Calculated properties

Within HSE06 on r2SCAN geometries, a Zn atom (bonded to 4 O; 3.55 Å from the defect) at an O vacancy holding one H (charge -1; as H on metal; the missing O was bonded to 2 Ga and 1 Zn; nearest metals In at 2.0 Å, In at 2.1 Å, In at 2.4 Å, Ga at 2.8 Å and Ga at 3.5 Å) in InGaZnO₄ in the amorphous phase (remark: such values missed their lab check; a learned potential made the glass; it may ionize in a larger cell; metals trap two of the electrons, and in HSE06 such forms are almost never as stable as charge +1) is found to have a nuclear quadrupole coupling constant C_Q of ⁶⁷Zn of 25.2 MHz.